First-principles data

## O vacancy with added H near the amorphous Al$_2$O$_3$/amorphous SiO$_2$ interface, 0.5 Å deep in a-Al$_2$O$_3$, measured from interface 2
HSE06 results
remark: one site in one model; this method missed its lab check
Fermi contact coupling of 27Al at the atom carrying the most spin, charge state 0: 589.1 MHz